We ran DFT-HSE06 on a (101)-oriented Fe2Pt3Ni surface [P4/mmm] (10.4 Å thick film) (remark: doubtful: it includes the strain energy of another functional's geometry) and found that its surface energy is 1.89 J/m2.

We ran PET-OMat-S (machine-learned potential) on Fe5Pt4Pd [P4/mmm] and found that its volume is 13.9 Å³/atom.

We ran DFT-HSE06 on Mn substituting for Sc in Sc6MoO12 [R-3] (1 in 18) and found that its theoretical widest gap near the Fermi level is 3.153 eV, its theoretical gap between filled and empty levels is 3.153 eV, its net spin moment of the cell is 4 μB and its largest spin moment on one atom is 3.462 μB.

We ran HSE06+D3(BJ) on InGaSe3 [Cmc21] and found that its theoretical smallest direct gap is 1.945 eV and its hole mass (harmonic mean over directions) is 0.595 m_e.